Computed values

## moly disilicide (MoSi2) (space group I4/mmm), (1 0 2) face, outer planes as cut: Si/Mo/Si/Si at depths of 0.0/0.4/0.9/1.2 Å, axes: 3.2 × 3.2 × 7.9 Å
rev-vdW-DF2 results
remark: not checked against measurements
work function Φ: 4.89 eV
experimental value: MoSi2 (I4/mmm): work function 4.73 eV

## titanium monosilicide (TiSi) (space group Pnma), (1 1 1) face, outer planes as cut: Ti/Ti/Si/Ti at depths of 0.0/0.3/0.5/0.7 Å, axes: 6.5 × 3.6 × 5.0 Å
r2SCAN+rVV10//rev-vdW-DF2 results
remark: not checked against measurements
work function Φ: 3.58 eV

## copper (Cu) (space group Fm-3m), (3 3 5) face, non-reconstructed, misoriented from the (111) plane
RPBE on rescaled PBEsol geometries results
remark: not checked against measurements
work function Φ: 4.36 eV
experimental value: Cu (Fm-3m): work function 4.8 eV (photoelectric)

## W(110) under 3% of biaxial compression
r2SCAN+rVV10 results
work function Φ: 5.13 eV

## aluminium (Al) (space group Fm-3m), (11 -1 1) facet, non-reconstructed, misoriented from the (100) plane
RPBE on rescaled PBEsol geometries results
remark: not checked against measurements
work function Φ: 4.15 eV

## cobalt metal (Co) (space group P6_3/mmc), (0001) cleavage with Zn replacing Co atoms at the fracture plane, Γ_Zn = 4.78 nm⁻² (1 per 4 primitive 2D cells), cell charge q = 0, cut between atomic planes spaced by 1.98 Å, post-cleavage state with Zn on the geometry-optimized surface
PBEsol results
work function Φ (of the face with Zn): 4.95 eV

## tantalum trialuminide (Al3Ta) (space group I4/mmm), (1 0 3) face, outer planes as cut: Al/Ta/Al/Al at depths of 0.0/0.6/1.1/1.7 Å, axes: 3.8 × 3.8 × 8.6 Å
RPBE//rev-vdW-DF2 results
remark: not checked against measurements
work function Φ: 4.24 eV
experimental value: Al3Ta (phase not stated): work function 3 eV (1500 K, approximate)

## elemental ruthenium (Ru) (space group P6_3/mmc), (30-32) face, vicinal, unreconstructed, terrace plane: (10-11), terrace termination: short d12, edge termination: 2nd lowest PBEsol energy, min. CN: 6 (Ru)
PBEsol results
remark: not checked against measurements
work function Φ: 4.75 eV
experimental value: Ru (hcp, P63/mmc): work function 4.52 eV (photoelectric)

## cobalt monosilicide (CoSi) (space group P2_13), (1 1 0) face, outer planes as cut: Si/CoSi/Co/Co at depths of 0.0/0.6/1.2/1.5 Å
r2SCAN+rVV10//rev-vdW-DF2 results
remark: not checked against measurements
work function Φ: 5.13 eV
experimental value: CoSi (P213): work function 4.87 eV (polycrystal)

## niobium disilicide (NbSi2) (space group P6_422), (10-12) face, outer planes as cut: Nb/Nb/Si/Si at depths of 0.0/0.4/0.5/0.8 Å
RPBE//rev-vdW-DF2 results
remark: not checked against measurements
work function Φ: 3.58 eV
experimental value: NbSi2 (P6222): work function 4.19 eV (298 K)

## clean Ni(111)
PBEsol on r2SCAN+rVV10 geometries results
work function Φ: 5.32 eV

## elemental rhodium (Rh) (space group Fm-3m), (111) cleavage with As replacing Rh atoms at the fracture plane, Γ_As = 4.0 nm⁻² (1 per 4 primitive 2D cells), cell charge q = 0, cut between atomic planes spaced by 2.19 Å, post-cleavage state with As on the geometry-optimized surface
r2SCAN results
work function Φ (of the face with As): 4.83 eV